Calculated properties

- AlNi9Cr2 in P4/mmm: r2SCAN meta-GGA shear modulus 102 GPa, modulus of elasticity 260 GPa, Poisson ratio 0.28, crystallographic density D_x 8.32 g/cm3, bulk modulus 193 GPa, elastic anisotropy (universal index) 1.1
- Ni2MgY2 in P4/mbm: r2SCAN meta-GGA shear modulus 28.5 GPa, modulus of elasticity 75.8 GPa, Poisson ratio 0.33, crystallographic density D_x 5.25 g/cm3, bulk modulus 73.7 GPa, elastic anisotropy (universal index) 0.63
- Mg23La6C in Fm-3m: r2SCAN meta-GGA shear modulus 23.9 GPa, modulus of elasticity 60.0 GPa, Poisson ratio 0.25, crystallographic density D_x 3.03 g/cm3, bulk modulus 40.6 GPa, elastic anisotropy (universal index) 0.65
- Ir2La4Te in R-3m: r²SCAN+rVV10 shear modulus 21.3 GPa, modulus of elasticity 55.0 GPa, Poisson ratio 0.29, crystallographic density D_x 8.09 g/cm3, bulk modulus 40.8 GPa, elastic anisotropy (universal index) 1.1